DFT results

crystal, case, theory, remark, vertical level above valence band of β-Ga2O3 (charge +1 to 0) [eV], "E(q = 0, geometry of q = +1) − E(q = 0, relaxed geometry) [eV]", vertical level above valence band of β-Ga2O3 (charge 0 to +1) [eV], "E(q = +1, geometry of q = 0) − E(q = +1, relaxed geometry) [eV]", mass-weighted structural difference between the equilibrium geometries in charge states +1 and 0 [amu^½ Å]
O vacancy near the amorphous SiO₂/β-Ga₂O₃(010) interface, "0.8 Å into the β-Ga2O3 from interface 1, at a site bonded to 2 Ga + 1 Si", hybrid DFT (HSE06), one site in one model; a metastable level; this method missed its lab check; includes rebonding, 4.28, 1.42, 0.78, 2.08, 15.4